Simulation summary

formula; symmetry; system; theory; remark; transverse orbital magnetoresistance Δρ/ρ (averaged over three axes, with field times mean free path at 100 T nm) [%]; transverse orbital magnetoresistance Δρ/ρ (averaged over three axes, with field times mean free path at 1000 T nm) [%]; longitudinal orbital magnetoresistance Δρ/ρ (averaged over three axes, with field times mean free path at 100 T nm) [%]; longitudinal orbital magnetoresistance Δρ/ρ (averaged over three axes, with field times mean free path at 1000 T nm) [%]
beta-PdCu; -; r²SCAN geometry; r2SCAN + SOC + Boltzmann transport with a constant mean free path; not checked against measurements; 1.1; 24; 0.44; 6.4
LaPd2Al3; P6/mmm, no. 191; r²SCAN geometry; LAK + Boltzmann transport with a constant mean free path; not checked against measurements; 3.5; 66; 1.4; 19